First-principles data

| Formula | Symmetry | System | Method | Result |
|---|---|---|---|---|
| (11-20) rhombohedral Ba₂AuP surface | R-3m | 4.6 Å film | MACE-MPA-0 (machine-learned potential) | γ_surf 0.5 J m-2 |
| MoPt2 | Immm | (100) surface, 6.9 Å film | rev-vdW-DF2 | work function 5.2 eV |
| Sc2ZrCoCu2Al3 | Amm2 | (010) surface, 5.7 Å film | PBEsol+DMFT | largest long-lived d-shell local moment in the paramagnetic state 0.107 μ_B; max. d-shell μ_inst 1.375 μ_B; m*/m_band 1.038 |
| NiAuIn2 | P-3m1 | - | PBEsol+DMFT | computed band gap 0.0 eV |
| EuHg3 | - | (0001) film, about 8 Å thick, with Y for the outermost Eu | DFT (PBEsol) | work function 4.2 eV |
| (001) tetragonal CaMg₄Pd₂ surface | P4₂/mnm | 6.6 Å film | DFT (PBEsol) | γ_surf 1.0 J m-2 |
| triclinic MoO₃ | P1 | - | DFT (PBEsol) | unit-cell parameter a 5.343 Å; cell parameter along the b axis 5.357 Å; c-axis lattice parameter 7.779 Å |
| MnRh2Ga | Fm-3m | (110) surface, 4.2 Å film | HISS | work function 4.6 eV |